Simulation summary

TiVIr6 in P-6m2, at 20 GPa | DFT-HSE06 | D(E) averaged from about 0.2 eV below to about 0.2 eV above EF: 0.315 states/eV per atom
YOs2GeP in I4mm | DFT-r2SCAN | formation enthalpy: -0.7 eV/atom
L12 Rh3V, biaxially strained by +0.8% in the (001) plane | vdW-DF-C09 (remark: doubtful: the average over energy may be far from the value at the Fermi level itself, and can even change the other way) | D(E) averaged from about 0.2 eV below to about 0.2 eV above EF: 0.602 states/eV per atom
ordered Zr0.5Ti2.5C2 in P3m1, trigonal | MS-PBEl | D(E) averaged from about 0.2 eV below to about 0.2 eV above EF: 0.300 states/eV per atom